Simulation summary

Within PW6B95-D3(BJ)//ωB97X-D3(BJ), the gas-phase ligand exchange Pt(CH3)2(cod) + SiH2Cl2 → Pt(CH3)(cod)Cl + SiH2ClCH3 (cod: 1,5-cyclooctadiene) (remark: not checked against measurements; part of the path wasn't followed, so the barrier may be higher) is found to have an enthalpy of activation at 298 K (singlet pathway, from separated reactants) of 102.0 kJ/mol.